DFT results

r²SCAN run on Hf2V3Rh (space group R-3m), +0.5% biaxial strain in the (0001) plane finished: atomic volume = 16.2 A^3/atom
SevenNet-l3i5 (machine-learned potential) run on Fe7Co (space group Fm-3m) finished: atomic volume = 11.6 A^3/atom